| Formula | Symmetry | Method | Shortest distance from Zn to its first shell of neighbours [Å] | Longest distance from Zn to its first shell of neighbours [Å] |
|---|---|---|---|---|
| Na2Zn2O3 | P21/c | r2SCAN | 1.942 | 2.044 |